DFT results

r²SCAN+rVV10 run on Bi₃Se₃O(0001) surface [P6₃/m, No. 176], film 9.0 angstroms in thickness finished: work function φ = 4.14 eV
BEEF-vdW run on Al₄CoIr₂ [R-3m, No. 166] finished: average DOS within approximately ±0.2 eV of the Fermi level = 0.559 states/eV per atom